bare Cu(111), RuO4 adsorbed on a full inhibitor layer of butanoic acid (bound by nPrCOOH → C4H7O2* + ½ H2; 6.1 per nm²), 1.48 nm² cell by r2SCAN+rVV10 (remark: it binds more strongly between the inhibitors; the adsorbed precursor is ionized, so this holds only at about one per cell) → minimum interatomic distance between Ru of the adsorbed molecule and H of the inhibitor layer 2.86 angstrom, Ru height of the precursor above the pristine layer's top heavy atom 1.5 angstrom, net molecular charge in the adsorbed state (Bader partitioning) -0.46 e
pristine Ru(0001), (2,4-dimethylpentadienyl)(ethylcyclopentadienyl)ruthenium adsorbed on a full inhibitor layer of (dimethylamino)trimethylsilane (bound by SiMe3(NMe2) → SiC5H14N* + ½ H2; 1.9 per nm²), 1.57 nm² cell by r2SCAN+rVV10 → minimum interatomic distance between Ru of the adsorbed molecule and H of the inhibitor layer 3.11 angstrom, Ru height of the precursor above the pristine layer's top heavy atom 2.6 angstrom, net molecular charge in the adsorbed state (Bader partitioning) 0.01 e
non-crystalline HfO2 with 6.7 surface OH groups per square nanometer, bis(ethylcyclopentadienyl)ruthenium adsorbed on a full inhibitor layer of acetylacetone (enol) (bound by Hacac + OH* → C5H7O2* + H2O; 3.3 per nm²), less one molecule per cell,, 1.19 nm² cell by r2SCAN+rVV10 (remark: crowded by its periodic images; one patch of a glass that a learned potential made) → minimum interatomic distance between Ru of the adsorbed molecule and H of the inhibitor layer 3.16 angstrom, Ru height of the precursor above the pristine layer's top heavy atom 1.4 angstrom, net molecular charge in the adsorbed state (Bader partitioning) 0.02 e